Calculated properties

Task: estimate the HSE06 result for a tungsten-on-hafnium substitution adjacent to a silicon-on-hafnium substitution in HfZrO4 in Pc, monoclinic (an ordered alloy) (remark: some electrons of Si_Hf–W_Hf(-6) may be the host's own; Si_Hf–W_Hf(-6) may not be converged; the host may rearrange around Si_Hf–W_Hf(-6); shallow levels aren't counted).
Answer: minimum stable charge -6 e

Task: estimate the r2SCAN with HSE06 band edges result for an interstitial hydrogen atom in GeSi2O6 in C2/c, monoclinic (in the growth that favours it most).
Answer: formation energy in the +1 charge state with the Fermi level at the valence band maximum -2.25 eV, formation energy in the 0 charge state with the Fermi level at the valence band maximum 2.45 eV and formation energy in the -1 charge state with the Fermi level at the valence band maximum 6.80 eV

Task: estimate the r2SCAN+rVV10 with HSE06 band edges result for a lithium-on-zinc substitution in CsTmZnSe3 in Cmcm, orthorhombic (remark: further charges may be stable).
Answer: N_unpaired (q = 0) 1 and N_unpaired (q = -1) 0.00

Q: What does r2SCAN give for the (100) surface of Zn4P6ON12 in I-43m (ending in half a plane of P over 2 Zn, from the bulk band edges)?
A: The electron affinity χ is 3.23 eV.

Task: estimate the r2SCAN result for a self-trapped hole in ZnSeO3 in Pnma.
Answer: self-trapping energy 0.47 eV, energy level above the valence band maximum 1.35 eV, lattice deformation energy 0.88 eV and hopping barrier 0.16 eV

Task: estimate the r2SCAN+rVV10 result for AgSn2Sb3(11-1) in Cc, monoclinic (half a layer of AgSn termination above 2 Sb).
Answer: work function φ 4.67 eV

Task: estimate the HSE06 result for a molybdenum-on-vanadium substitution in LiVO2(TeO3) in P2_12_12_1, orthorhombic (remark: further charges may be stable).
Answer: ε(+/0) − E_v 2.11 eV and donor ionization energy (+/0) 1.91 eV

Q: What does r2SCAN with HSE06 band edges give for phosphorus on the aluminum site in Ga7AlP8 in F-43m, cubic?
A: The ε(2+/+) − E_v is 1.01 eV, the E_c − ε(2+/+) is 1.26 eV, the ε(+/0) − E_v is 1.34 eV, the donor ionization energy (+/0) is 0.93 eV, the acceptor ionization energy (0/−) is 1.97 eV and the E_c − ε(0/−) is 0.30 eV.

Task: estimate the r2SCAN result for Nb5Ge3(101) in I4/mcm, tetragonal (half a layer of Nb termination above Ge).
Answer: isotropic part of the surface stress tensor (positive for tension) 2.4 N/m

Task: estimate the PBE0 result for a calcium-on-aluminum substitution adjacent to a carbon-on-nitrogen substitution in AlN (remark: C_N–Ca_Al(+4) may not be converged).
Answer: ε(4+/0) − E_v 1.35 eV

Q: What does HSE06 give for an aluminum-on-tin substitution in spinel Sn3N4 in Fd-3m, cubic (site 16d at 0.5 0.5 0.5) (remark: further charges may be stable)?
A: The acceptor ionization energy (0/−) is 0.25 eV and the E_c − ε(0/−) is 1.38 eV.

Task: estimate the r2SCAN+rVV10 with HSE06 band edges result for a native sulfur interstitial in rhombohedral MoS2 (in the growth that favours it most).
Answer: formation energy in the +2 charge state with the Fermi level at the valence band maximum 3.93 eV, formation energy in the +1 charge state with the Fermi level at the valence band maximum 3.18 eV, formation energy in the 0 charge state with the Fermi level at the valence band maximum 3.07 eV and formation energy in the -2 charge state with the Fermi level at the valence band maximum 6.80 eV